DFT results

rhombohedral CaZn3SeTe3 (R3m), biaxially strained by +1.6% in the (0001) plane; r2SCAN+D3(BJ)-ATM; mean electronic relative permittivity: 6.572; long-wavelength refractive index (mean over directions): 2.564
tetragonal LaAgZnAl2 (I-4m2); PET-MAD-S 1.6 (machine-learned potential); bulk modulus: 76 GPa
tetragonal W2TiB2 (P4/mbm); GGA-PBEsol; lowest optical phonon at the zone centre (negative if imaginary): 143.6 cm⁻¹; resistivity from phonons at 300 K (in the basal plane): 15.49 μΩ cm; resistivity from phonons at 300 K (along c): 10.96 μΩ cm; electron-phonon coupling constant λ: 0.173; electrons' mean free path at 300 K: 15.99 nm
BaIrTe (P-6m2); N12; volume: 27.8 Å³ per atom
monoclinic ordered Cs0.4Li0.6At (C2/m), biaxially strained by +2.4% in the (100) plane; r²SCAN; energy relative to the unstrained cell: 2.136 meV/atom; mean in-plane stress, positive in tension: 0.329 GPa
La4PdPtSi6 (C2); MACE-MPA-0 (machine-learned potential); volume: 21.8 Å³ per atom
tetragonal NaAlSe2 (I-42d); DD-RSH-CAM; computed band gap: 4.48 eV
Cd3Hg5S6Se2 (P3m1); r²SCAN; volume: 26.6 Å³ per atom
hexagonal TaTiVN3 (P-6); r²SCAN; phonon-limited resistivity at 300 K: 32.8 μΩ cm
ReCu4In (F-43m), on the lattice of MnCu4In; PET-OMat-S (machine-learned potential); lowest optical phonon at the zone centre (negative if imaginary): 64.80 cm⁻¹
rhombohedral Mg2Cd5STe6 (R3m), biaxially strained by -1.2% in the (0001) plane; B3LYP+SOC; computed smallest direct gap: 1.097 eV; energy relative to the unstrained cell: 2.194 meV/atom; mean in-plane stress, positive in tension: -0.855 GPa
hexagonal ordered Ga0.5Al0.5S (P-6m2); PET-OMAD-S+D3(BJ) (machine-learned potential); elastic constant C44: 14.98 GPa; Poisson's ratio (Hill average): 0.247